Calculations on a free-standing (111) slab of polar orthorhombic (Pca21) ZrO2 with 5 cation layers (polar axis ∥ c, biaxial strain ε = +1.5%, uncapped) with LDA on r²SCAN+rVV10 geometries (remark: not checked against measurements; includes the effect of the field from its faces' net charge) yield a surface excess energy per unit area, averaged over both sides and referenced to the equally strained crystal of 1.527 J/m² and a total energy minus that of the strain-free bulk P21/c structure of 526.8 meV per cation.
With one-shot HSE06 on r²SCAN+rVV10 orbitals and geometries, we obtain for a (111) slab in vacuum with 5 cation layers cleaved from bulk cubic HfO2 (space group P-43m) (with 2 NH in place of 2 O per face in a 44 Å² surface unit cell) (remark: not checked against measurements; the film left that phase as it relaxed, and what it became depends on the search) an excess energy normalised to surface area, averaged over both sides, taking the crystal and free NH3 and H2O at 0 K as zero of 1.662 J/m² and an energy with respect to the bulk monoclinic (P21/c) phase and isolated NH3 and H2O molecules at 0 K of 645.4 meV per cation.
With PBEsol on r²SCAN+rVV10 geometries, we obtain for a free-standing (111) slab of polar orthorhombic (Pca21) Hf0.5Zr0.5O2 with 8 cation layers (clean slab, c as the polar axis, Hf layers alternating with Zr layers) (remark: not checked against measurements; includes the effect of the field from its faces' net charge) a surface excess energy per unit area relative to the parent crystal, averaged over both sides of 1.439 J/m² and a ΔE vs. bulk monoclinic (P21/c) of 310.0 meV per cation.